{"formula": "alpha-GaN", "case": "vacancy–Ge complex (V_Ga–Ge_Ga), spin-3/2 center with charge +1 and roughly C1 symmetry", "xc": "PBEsol on HSE06 geometries", "remark": "the ground state is unsure", "net unpaired spin on all gallium atoms combined [electrons]": 0.01, "net unpaired spin on all germanium atoms combined [electrons]": 0.00, "net unpaired spin on all nitrogen atoms combined [electrons]": 2.99}
{"formula": "ZnGaInO4", "sg": "P2/m", "case": "vacancy–Si complex (V_In–Si_Ga), Ga/Zn order: rows, net charge: -1, spin: 1/2, site: In (6 O, d_avg = 2.19 Å), approx. point group: C1", "xc": "HSE06", "net unpaired spin on all gallium atoms combined [electrons]": 0.00, "net unpaired spin on all indium atoms combined [electrons]": -0.01, "net unpaired spin on all oxygen atoms combined [electrons]": 1.01, "net unpaired spin on all silicon atoms combined [electrons]": 0.00, "net unpaired spin on all zinc atoms combined [electrons]": 0.01}
{"formula": "β-Ga2O3", "sg": "C2/m", "case": "W on Ga's site, charge +2, spin 1/2, on the Ga site with 6 O at a mean 2.00 Å, about Cs symmetry", "xc": "HSE06", "net unpaired spin on all gallium atoms combined [electrons]": 0.05, "net unpaired spin on all oxygen atoms combined [electrons]": 0.19, "net unpaired spin on all tungsten atoms combined [electrons]": 0.76}